Simulation summary

Mo(110)-(2×1) with 0.5 ML of O in threefold hollow sites, C atom (bonded to 3 H and N; one of 6 alike) of intact adsorbed ZrCp(NMe2)3, adsorbate coverage of 0.89 per nm²; r2SCAN ΔSCF on r2SCAN+rVV10 geometries (remark: not checked against measurements; at best metastable, as a reacted form is lower); C 1s XPS chemical shift vs. C bonded to 3 H and N in gas-phase CpZr[N(CH3)2]3 (adsorbate-free surface work function added): -0.49 eV; initial-state part of the C 1s shift (relative to C bonded to 3 H and N in gaseous ZrCp(NMe2)3, after adding the adsorbate-free surface's work function): 1.47 eV
Ti substituting for W at the coincidence interface of tetragonal WSi2(110) with Ta-terminated WC-type TaN(0001), one solute atom per 0.71 nm², matched at 4:9 surface cells, rotated by 0.2°, TaN strained by 3.1% and 2.3%; r²SCAN (remark: not checked against measurements; an idealized interface, with no sites tried inside the TaN; the host has moments that may be an artifact; the conductor would break within itself first); surface segregation energy from a substitutional site in bulk WSi2 to the TaN fracture surface (negative if favorable): 0.90 eV
amorphous In-Ga-Zn oxide (In:Ga:Zn = 1:1:4), Zn atom (neighbours O at 1.94, 2.00, 2.09 and 2.20 Å; H at 1.81 Å; nearest metal Zn at 2.82 Å; 1.81 Å from the defect) at interstitial H (charge -1; as H on metal; nearest metals Zn at 1.8 Å, Ga at 1.8 Å, Zn at 2.2 Å, Zn at 2.5 Å and Zn at 2.7 Å); r²SCAN (remark: such values missed their lab check; a learned potential made the glass; usually not the lowest form at this charge); ⁶⁷Zn quadrupolar coupling constant C_Q: 25.1 MHz; quadrupolar asymmetry parameter η_Q: 0.55
bixbyite O3Sc2, Pt_i; r2SCAN with HSE06 band edges (remark: a further charge may be stable; a lower state may be missing; the guest may have taken a host atom's site); minimum stable charge state: -2 e
SeZn, v_Zn, charge -2, atom: Zn with 4 Se at 2.38 to 2.49 Å, 3.9 Å from the defect; HSE06 ΔSCF on r2SCAN geometries (remark: such values missed their lab check, which had only other elements); Zn 2p core-level shift relative to the perfect crystal: -0.81 eV
AlH(CH3)2* → AlH(CH3)* + CH3* over NiAl(110) terminated by Al and Ni, CH2CHCH2 precoverage 3.2 nm⁻², 0.94 nm² of surface per periodic cell; optB88-vdW//rev-vdW-DF2 (remark: the same calculation in rev-vdW-DF2 missed its lab check on clean surfaces' barriers; the saddle has no imaginary mode on a rigid slab); E_a from the adsorbed reactant: 0.38 eV; reverse E_a relative to isolated adsorbed products: 0.17 eV; transition-state energy relative to the gas-phase reactant: -1.37 eV; TS energy shift, covered minus clean surface, gas-referenced: -0.07 eV
hydroxylated monoclinic HfO2(-111), with 2.3 terminal OH and 2.3 bridging OH per nm², recoil ejection of O from the surface, kick along the outward normal to the O atom, which has 3 O-Hf bonds to the surface and lies 1.75 Å below the highest atom, 1.31 nm² cell at 0 K, one trajectory after a recoil of 10.97 eV; r2SCAN molecular dynamics; potential energy change at 4.77 fs: 1.26 eV; potential energy change at 10.07 fs: 3.95 eV; potential energy change at 15.37 fs: 6.13 eV; potential energy change at 23.38 fs: 7.79 eV; potential energy change at 32.38 fs: 8.58 eV; potential energy change at 42.88 fs: 9.01 eV
bilayer of H-WSeTe (Te-W-Se from the bottom) on H-WSeTe (Se-W-Te from the bottom) midway between AbA BcB and AbA CaC stacking, stacking sequence read from the bottom up, capital letters denote anions; r2SCAN+rVV10 (remark: not checked against measurements); energy relative to AbA BcB stacking: 14.12 meV per unit cell; vertical distance between the nearest atomic planes of adjacent layers: 3.800 Å
intermediate in the aqueous cleavage of the Si-O bond of Si(OH)3-OHf(OH)3 (a cluster model of a silicate of Hf) by water (helped by H3PO4), 3 further explicit waters, etchant at 1 mol/L, associative path; at this point: adduct; B3LYP-D4/C-PCM; Si(central)–O(leaving) bond length: 1.821 Å
Si(001)–Si4O5N2 interface, added F atom (bonded to 1 Si at 1.66 Å; 0.6 Å into the Si from the interface) at a regular Si-Si bond with added F (charge +1; 0.9 Å into the Si from the interface) in a stack; HSE06 ΔSCF (remark: atoms' shifts narrowly missed their lab check; one small model of the interface); F 1s BE (vs. Si VBM, calibrated to one measured peak): 686.27 eV
gas-phase reaction TiHBr3 + H2 → TiH2Br2 + HBr; collision-limit rate theory on PW6B95-D3(BJ)//ωB97X-D3(BJ) (remark: the same calculation in ωB97M-V missed its lab check on rates; no saddle was found, and the real rate may be far lower); upper bound on log10(k_∞/cm³ molecule⁻¹ s⁻¹) at 100 °C: -34.4; upper bound on log10(k_∞/cm³ molecule⁻¹ s⁻¹) at 200 °C: -28.7; upper bound on log10(k_∞/cm³ molecule⁻¹ s⁻¹) at 300 °C: -24.9; upper bound on log10(k_∞/cm³ molecule⁻¹ s⁻¹) at 400 °C: -22.3
gas-phase reaction of RuCl2(CO)2 with SiH2Cl2 giving the oxidative-addition product Ru(SiH2Cl)Cl3(CO)2; ωB97M-V//ωB97X-D3(BJ) (ωB97X-V for some structures); κ(Eckart, 100 °C) at the highest triplet-path TS: 1; κ(Eckart, 200 °C) at the highest triplet-path TS: 1; κ(Eckart, 300 °C) at the highest triplet-path TS: 1; κ(Eckart, 400 °C) at the highest triplet-path TS: 1
Si, Te_Si–Se_Si center, charge +1, spin 1/2, about C3v symmetry, nucleus: Si with 4 Si at 2.35 to 2.36 Å, 3.87 Å from the atom with the most spin, mean of 3 alike; r2SCAN on HSE06 geometries (remark: probably depends on the cell's size; sensitive to the k-mesh); net spin within the atom's Voronoi cell: 0.010 electrons
CuCl(110) surface, reaction Cu* + Cl* + H(Me2amd)(g) → Cu(Me2amd)* + HCl(g) (Me2amd = N,N'-dimethylacetamidinate) at a top Cu atom (originally bonded to 3 Cl), simulation cell with a 1.60 nm² cross-section parallel to the surface; ωB97M-V//r2SCAN+rVV10 (remark: not checked against measurements; the whole slab distorted, so it may not be the real surface); reaction energy of the ligand uptake step: 0.25 eV
sixfold-coordinated site on the α-AlF3 (01-12) surface, reaction Al(tfac)2* + F* + Htfac(g) → Al(tfac)3* + HF(g) (tfac = trifluoroacetylacetonate) at a top Al atom (originally bonded to 6 F), simulation cell with a 1.92 nm² cross-section parallel to the surface; ωB97M-V//r2SCAN+rVV10 (remark: not checked against measurements; a state may be metastable); reaction energy of the ligand uptake step: 1.77 eV
HfSiO4 [I41/amd], B on Si's site next to P on Si's site, charge 0, Cs symmetry, local vibrational mode: the 4th highest of 6, in a phonon gap; r²SCAN (remark: its lab check passed, but had no case like this); ¹¹B→¹⁰B isotope shift of the harmonic frequency for the defect's B atom: 26.3 cm-1
tetragonal MoSi2 [I4/mmm], O at a vacancy trap on the Si sublattice, 2 Si and 1 Mo around the oxygen atom; r²SCAN; QTAIM atomic charge q(O): -1.52 e; Bader atomic volume of oxygen: 10.6 Å³
dissociation of adsorbed SiH3Cl into adsorbed SiH2Cl and H on the Co-covered, Si-terminated CoSi2(111) surface (5.4 Co nm⁻²), 1.12 nm² of surface per periodic cell; optB88-vdW//rev-vdW-DF2 (remark: not checked against measurements; an adsorbed state may be short-lived; it may split as it lands); reaction energy relative to isolated adsorbed species, without coadsorbate interactions: -0.17 eV
diamond (C), Pd_C, net magnetization 1 μB (q = +1), 2 μB (q = 0); HISS (remark: the spin is unsure; such values missed their lab check); E_em^vert (e⁻ capture, initial q = +1): 3.25 eV; Franck-Condon photoionization energy for electron release from charge 0: 3.81 eV; vertical emission energy for radiative hole capture at charge state 0: 2.21 eV; E_opt (vertical), hole photoionization to the valence band from charge +1: 2.77 eV
HCOOH* → HCOO* + H* on EtCp-precovered Ir(111) (1.2 EtCp/nm²), 1.61 nm² of surface per periodic cell; rev-vdW-DF2 (remark: this method missed its lab check on clean surfaces' barriers); E_a from the adsorbed reactant: 0.17 eV; reverse E_a relative to isolated adsorbed products: 0.80 eV
bare a-Al2O3 surface, one impact of a neutral 25 eV Ar atom, impinging along the normal, 0.1 Å off the middle of the widest gap between top atoms, lateral distances 0.60 Å to O sitting 1.6 Å below the top and 1.78 Å to Al sitting 1.7 Å below the top, 0 K slab; r2SCAN molecular dynamics (remark: the total energy wasn't well conserved; one trajectory, not a mean; a learned potential made the glass); maximum recoil energy of any Al target atom: 1.75 eV; maximum recoil energy of any O target atom: 8.40 eV
bilayer of GaSe-type Ga2SSe (Se-Ga-Ga-S from the bottom) on PtSe2 midway between AbC AccA and AbC BaaB stacking, site letters run upward, cations lowercase and anions uppercase, layers constrained to equal in-plane lattice constants; LDA (remark: not checked against measurements); energy relative to AbC AccA stacking: 17.77 meV per unit cell; vertical distance between the nearest atomic planes of adjacent layers: 3.098 Å; change in electrostatic potential from the bottom vacuum to the top vacuum: -40.0 mV
interstitially incorporated Ga in amorphous Ti47N33O20, largest interstitial voids as initial sites, relaxed, arithmetic mean over sites; PBEsol on r2SCAN geometries (remark: not checked against measurements; a learned potential made the glass; the glass settled further at some sites); E_sol (ref. bulk Ga): 1.23 eV
gas-phase reaction SiHI2N(CH3)2 + HI → SiI3N(CH3)2 + H2; ωB97X-D3(BJ); ΔS‡ (298 K, 1 bar, singlet path, vs. separated reactants): -157.0 J/(mol K); vibrational zero-point component of Δ‡H on the singlet PES referenced to the separated reactants: 3.0 kJ/mol
HfO4Zr [Pc], Ta_Hf–Al_Zr center, polar orthorhombic phase, Hf and Zr in alternate (001) planes, charge +1, spin 1/2, about C1 symmetry, nucleus: Al with 6 O at 1.92 to 1.98 Å, part of the defect, 1.96 Å from the atom with the most spin; DD-PBE0 on HSE06 geometries (remark: a lower, rearranged state exists); e²qQ/h of ²⁷Al: 3.19 MHz; net spin within the atom's Voronoi cell: -0.008 electrons
amorphous 1:4:1 indium-gallium-zinc oxide, O atom (neighbours Ga at 1.88 Å (which has 4 O), Ga at 1.95 Å (5 O), Ga at 1.95 Å (4 O); 3.85 Å from the defect) at an O vacancy (charge 0; the missing O was bonded to 2 Ga and 1 Zn; nearest metals Ga at 1.5 Å, Ga at 1.6 Å, Zn at 2.7 Å, Ga at 3.0 Å and Ga at 3.5 Å); LAK on r2SCAN geometries (remark: such values missed their lab check; a learned potential made the glass); ¹⁷O quadrupole coupling C_Q (eQV_zz/h): 5.22 MHz; quadrupolar asymmetry parameter η_Q: 0.35
argutite (GeO2), Sb_Ge–F_O center, charge 0, atom: O with 2 Ge at 1.82 to 1.86 Å and 1 Sb at 2.05 Å, 2.1 Å from the defect; r2SCAN ΔSCF (remark: such values missed their lab check); O 1s core-level shift relative to the perfect crystal: -0.67 eV; initial-state contribution to the O 1s core-level shift relative to the perfect crystal: -0.48 eV; final-state term of the O 1s CLS (referenced to the defect-free bulk): -0.19 eV
cubic CaF2 [Fm-3m], O_F–O_F center, charge 0, D2h symmetry, local vibrational mode: the 2nd highest of 3; r²SCAN; Δω_harm (¹⁶O → ¹⁸O at both defect O atoms): -19.1 cm-1
Ta2N [P-31m], Ar trapped at a vacancy of N, the lowest of the inequivalent N sites, Ar next to 4 Ta and 2 N, host Ta displaced off the lattice sites, including the vacancy's formation, Ar taken from Ar gas, removed N referred to the pure element; RPBE on rescaled r2SCAN geometries (remark: not checked against measurements); solution energy without ZPE correction: 13.54 eV; heat of solution with the ZPE correction calculated in r2SCAN: 13.59 eV
amorphous ternary oxide containing indium and zinc in a mole ratio of 5 to 1, O atom (neighbours Zn at 2.01 Å (which has 4 O), In at 2.04 Å (6 O), Zn at 2.07 Å (4 O), In at 2.11 Å (6 O)), sample 6, generated by quenching, no defect introduced, smeared by 1 eV, energy axis anchored to the peak position measured for ZnO; LAK with a full core hole on r2SCAN geometries (remark: such values missed their lab check; a learned potential made the glass); O K-edge absorption onset at a cross section of 0.25 Mb: 531.79 eV; O K-edge XAS intensity-weighted average energy (IWAE, 528–548 eV): 538.44 eV; X-ray absorption peak energy E_p (O K edge, 1st of 3 peaks): 533.4 eV; E_peak (O K-edge XAS, 2nd of 3 peaks): 535.9 eV; energy of the 3rd of 3 peaks in the O K-edge XAS spectrum: 539.3 eV
tetragonal O3SrTi, Co_Ti, charge 0, spin 1/2, about C1 symmetry, nucleus: O with 1 Ti at 1.93 Å, 1 Co at 1.94 Å and 4 Sr at 2.66 to 2.78 Å, 1.94 Å from the atom with the most spin; HSE (remark: some of the distortion may be the host's own); principal component of A(¹⁷O) with the smallest absolute value: -1.26 MHz; intermediate-magnitude principal value of the ¹⁷O hyperfine tensor: 4.32 MHz; ¹⁷O HFC principal value A_ii (greatest in magnitude): -13.1 MHz; core spin-polarisation contribution to A_iso(¹⁷O): 0.49 MHz
AsGa, v_As–S_As center, net magnetization 1 μB (q = +1), 0 μB (q = 0); HSE (remark: one charge is never the lowest (negative U)); configuration coordinate displacement ΔQ for the +1/0 transition: 10.97 amu^½ Å; ΔR_max between charge states +1 and 0: 0.88 Å